Calculated properties

* AlCl3/NiAl(110) adsorption system with a bare substrate, molecular adsorbate, areal density 1.08 nm⁻²: r2SCAN+rVV10 shortest bond from adsorbate Cl to surface Al 2.45 Å, shortest bond from adsorbate Al to surface Ni 2.32 Å, largest change in Al-Cl bond length on adsorption 0.187 Å